DFT results

[r2SCAN+rVV10//rev-vdW-DF2] reaction Ru(dmpd)2* + O* → Ru(dmpd)* + CH3C(CH2)CHC(CH2)(CH3)O* on Ru(10-15), dmpd: 2,4-dimethylpentadienyl (remark: this method puts whole depositions too far uphill): reaction energy E_rxn, non-interacting separate adsorbates = -0.53 eV
[optB88-vdW//r2SCAN+rVV10] non-crystalline SiO2 with 4.1 surface OH groups per square nanometer, reaction O-[C3H9Si]* + Hf(MeCp)2Me2 → O-Hf(MeCp)2Me* + [C3H9Si]Me (Hf(MeCp)2Me2 = dimethylbis(methylcyclopentadienyl)hafnium) at a full inhibitor layer of (dimethylamino)trimethylsilane (bound by SiMe3(NMe2) + H* → SiC3H9* + C2H7N; 2.8 per nm²), slab cell with a surface area of 1.45 nm² (remark: not checked against measurements; one patch of a glass that a learned potential made; the slab has a lower form): ΔE_r for forming the adsorbed products from the non-interacting reactants = -0.39 eV, ΔE_rxn (separated reactants → separated products) = -0.80 eV
[optB88-vdW//rev-vdW-DF2] elementary step cyclo-C5* → CCCCC* on the Mo(321) surface, ring-C5: a ring of bare carbon atoms (remark: not checked against measurements): reaction energy E_rxn, non-interacting separate adsorbates = -1.90 eV
[optB88-vdW//r2SCAN+rVV10] TiN(111), with a full layer of O in the places of the next N, and H on one O in three, carrying the product of Mo(CO)6 → Mo(CO)5* + CO, reaction Mo(CO)5* + H2 → MoH(CO)5* + H* (with that H on an atom that held the fragment), slab cell with a surface area of 0.93 nm² (remark: not checked against measurements; other bonds change too; the precursor's own reaction is doubtful): ΔE_r for forming the adsorbed products from the non-interacting reactants = 0.60 eV